Simulation summary

| compound | symmetry | system | theory | remark | magnetic moment per atom [Bohr magnetons per atom] | expt. |
|---|---|---|---|---|---|---|
| LaGdO3 | P6_3/mmc, No. 194 | - | TPSSh | - | 1.40 | - |
| MnCr2SiSe6 | R3 | -1% biaxial strain in the (0001) plane | DFT (LDA) | - | 1.08 | - |
| CoPt2Mo | Cmcm, No. 63 | - | AM05 | - | 0.13 | - |
| CoPt7 | I4/mmm, No. 139 | - | DFT-PBEsol | not the ground state | 0.00 | - |
| HfCrF6 | I4/mmm, No. 139 | spins ferromagnetic | PBEsol+U | - | 0.50 | - |
| Co5Cu3 | Pmm2, No. 25 | on the lattice of Rh3Co5 | DFT-r2SCAN | - | 1.17 | - |
| Co2Ni3Ru | P3m1, No. 156 | - | DFT (LDA) | - | 0.72 | - |
| Fe6Mn | C2/m, No. 12 | - | DFT-HSE06 | not the ground state; doubtful: it relaxed to a cell whose proportions differ from the given one's by over 8% | 3.15 | - |
| FeCrNa6Si2C2O14 | Pm, No. 6 | +2.25% shear strain between [010] and [100] | LDA+U | not the ground state | 0.31 | - |
| UGa3 | Pm-3m | - | DFT-r2SCAN | - | 0.00 | - |
| Al4Fe5Cr | P4/mmm, No. 123 | +2.25% uniaxial strain along [001], other dimensions held | DFT-PBEsol | doubtful | 0.14 | - |
| V2TiSe4Te2 | P-6m2 | - | rev-vdW-DF2 | - | 0.19 | - |
| SnNiPt3Co3 | Amm2, No. 38 | - | DFT-r2SCAN | - | 0.85 | - |
| FePO4 | C2, No. 5 | - | DFT-r2SCAN | - | 0.00 | - |
| Cr5CsSe8 | C2/m, No. 12 | at 0.5 GPa | DFT-HSE06 | - | 1.07 | - |
| MnO | Cm, No. 8 | at 2 GPa | DFT-PBEsol | - | 0.00 | - |
| MnSc2Mg2S6 | C2/m, No. 12 | - | rSCAN | - | 0.45 | - |
| Co3Pt | P-6m2 | - | r²SCAN+rVV10 | - | 1.46 | - |
| NiMn2PdPt2Co2 | C2/m, No. 12 | - | N12 | - | 1.47 | - |
| NiBa2O4 | Fd-3m, No. 227 | - | DFT-HSE06 | - | 0.57 | - |
| NiCo | Pmma, No. 51 | - | DFT-HSE06 | - | 1.33 | Co0.5Ni0.5 (alloy, fcc, Fm-3m): saturation moment per atom 1.173 μB (298 K) |
| Cr5Nb3C4 | P4mm, No. 99 | spins alternating (110) planes | DFT-r2SCAN | - | 0.00 | - |
| Al6Ru2AgCo6 | Fmmm, No. 69 | - | DFT-r2SCAN | - | 0.56 | - |
| AlMn | P4/mmm, No. 123 | -2.25% uniaxial strain along [001], other dimensions held | PBEsol+SOC | - | 1.11 | - |
| AlIr6Fe | P4/mmm, No. 123 | spins 120° spiral | vdW-DF-cx | doubtful | 0.00 | - |
| MnSr3N3 | P6_3/m, No. 176 | -1% biaxial strain in the (0001) plane | DFT-PBEsol | - | 0.17 | - |
| Ni6PdIr2Pt3 | Pmm2, No. 25 | - | HSEsol | - | 0.65 | - |
| spinel Ni2GeO4 | - | -3% uniaxial strain along [110] | PBEsol+U | - | 0.57 | - |
| Rb2TlTb3S6 | C2/m | at 0.5 GPa | DFT-PBEsol | - | 1.50 | - |
| Cu3Ti2 | I4/mmm, No. 139 | +1% biaxial strain in the (001) plane | optB88-vdW | - | 0.17 | - |
| Ta5Mn4Co | P4/mmm | at 16 GPa | DFT-r2SCAN | - | 0.16 | - |
| PuIn3 | P4/mmm | - | DFT (LDA) | not the ground state | 0.00 | - |